DFT results

Q: What does r²SCAN give for TiPt3Ga [C2/c]?
A: The wavelength of the reflectance dip is 420 nm and the reflectance at the dip minimum is 52 %.

Q: What does r²SCAN give for Zn2Pt2ScSr [P-3m1]?
A: The wavelength of the reflectance dip is 460 nm and the reflectance at the dip minimum is 44 %.

Task: estimate the r²SCAN result for GaRuNb [P6_3/mmc].
Answer: wavelength of the reflectance dip 610 nm and reflectance at the dip minimum 59 %

Q: What does r²SCAN give for AuPtCa2 [P2_1/m]?
A: The wavelength of the reflectance dip is 470 nm and the reflectance at the dip minimum is 41 %.